Cr3VSe5S (P1, triclinic)
functional: PBEsol+DMFT
largest screened d-shell local moment in the paramagnetic phase: 3.176 Bohr magnetons
max. d-shell μ_inst: 3.397 Bohr magnetons

Pt3Pd3Co2 (Fmmm, orthorhombic)
functional: PBEsol+DMFT
largest screened d-shell local moment in the paramagnetic phase: 1.835 Bohr magnetons
max. d-shell μ_inst: 1.999 Bohr magnetons

Co2CsP2 (I4/mmm, tetragonal), +1.6% uniaxial strain along [001]
functional: PBEsol+DMFT
largest screened d-shell local moment in the paramagnetic phase: 0.114 Bohr magnetons
max. d-shell μ_inst: 1.397 Bohr magnetons
quasiparticle mass renormalisation: 1.232

WCo2 (Fd-3m)
functional: PBEsol+DMFT
largest screened d-shell local moment in the paramagnetic phase: 0.341 Bohr magnetons
max. d-shell μ_inst: 1.516 Bohr magnetons
quasiparticle mass renormalisation: 1.435

cubic titanium disulfide
functional: PBEsol+DMFT
largest screened d-shell local moment in the paramagnetic phase: 0.000 Bohr magnetons
max. d-shell μ_inst: 1.395 Bohr magnetons

Co2Ni3Ag (P4/mmm), -0.75% biaxial strain in the (001) plane
functional: PBEsol+DMFT
largest screened d-shell local moment in the paramagnetic phase: 1.263 Bohr magnetons
max. d-shell μ_inst: 1.743 Bohr magnetons
quasiparticle mass renormalisation: 2.997

NiAgSb2 (P-3m1, trigonal)
functional: PBEsol+DMFT
largest screened d-shell local moment in the paramagnetic phase: 0.030 Bohr magnetons
max. d-shell μ_inst: 0.957 Bohr magnetons
quasiparticle mass renormalisation: 1.093

L12 Ir3Ti, at 10 GPa
functional: PBEsol+DMFT
largest screened d-shell local moment in the paramagnetic phase: 0.032 Bohr magnetons
max. d-shell μ_inst: 1.568 Bohr magnetons
quasiparticle mass renormalisation: 1.014